Calculated properties

orthorhombic Sc₄In₃N₇ (space group Immm) by DFT-HSE06 => calculated Eg^dir 2.586 eV